{"compound": "SrIrO3", "space_group": "Cmcm", "method": "HSE06", "calculated smallest direct band-gap energy Eg,dir [eV]": 1.51, "mass density [g cm⁻³]": 8.92, "decomposition energy (negative if stable) [meV/atom]": 1}
{"compound": "Rb6SiH3I5", "space_group": "P3m1", "method": "HSE06", "calculated smallest direct band-gap energy Eg,dir [eV]": 4.06, "calculated SOC-corrected band gap [eV]": 3.97}
{"compound": "KAg3Sn4Ge3Si3As12", "space_group": "C2", "method": "HSE06", "calculated smallest direct band-gap energy Eg,dir [eV]": 1.25}
{"compound": "CsIn(TeO3)BrCl", "space_group": "P-1", "method": "HSE06", "calculated smallest direct band-gap energy Eg,dir [eV]": 4.67, "calculated SOC-corrected band gap [eV]": 4.36, "mass density [g cm⁻³]": 4.22, "decomposition energy (negative if stable) [meV/atom]": 37}
{"compound": "Be4GeO6", "space_group": "P3", "method": "HSE06", "calculated smallest direct band-gap energy Eg,dir [eV]": 6.86, "calculated SOC-corrected band gap [eV]": 6.53, "mass density [g cm⁻³]": 3.62, "decomposition energy (negative if stable) [meV/atom]": 104}
{"compound": "AcAs", "space_group": "Fm-3m", "method": "HSEsol", "calculated smallest direct band-gap energy Eg,dir [eV]": 0.58, "mass density [g cm⁻³]": 7.73, "decomposition energy (negative if stable) [meV/atom]": -396}
{"compound": "Sc2TeS2", "space_group": "Immm", "method": "HSE06", "calculated smallest direct band-gap energy Eg,dir [eV]": 2.07}
{"compound": "CuGa2AsS2", "space_group": "I-4m2", "method": "HSE06", "calculated smallest direct band-gap energy Eg,dir [eV]": 1.14, "calculated SOC-corrected band gap [eV]": 1.12, "mass density [g cm⁻³]": 4.67, "decomposition energy (negative if stable) [meV/atom]": 40}
{"compound": "Be3AlAsTe3", "space_group": "Pmn21", "method": "HSEsol", "calculated smallest direct band-gap energy Eg,dir [eV]": 2.52, "calculated SOC-corrected band gap [eV]": 2.15, "mass density [g cm⁻³]": 4.81, "decomposition energy (negative if stable) [meV/atom]": 55}
{"compound": "NdLuF6", "space_group": "Pmc21", "method": "HSE06", "remark": "4f levels left out", "calculated smallest direct band-gap energy Eg,dir [eV]": 9.77, "calculated SOC-corrected band gap [eV]": 9.36}
{"compound": "Li4Al3Ge3Nb5O25", "space_group": "P1", "method": "HSE06", "calculated smallest direct band-gap energy Eg,dir [eV]": 3.45}
{"compound": "tolovkite (IrSbS)", "method": "HSE06", "calculated smallest direct band-gap energy Eg,dir [eV]": 2.34, "calculated SOC-corrected band gap [eV]": 2.09, "mass density [g cm⁻³]": 10.45, "decomposition energy (negative if stable) [meV/atom]": -120, "expt.": "density 10.5 g/cm³ (tolovkite)"}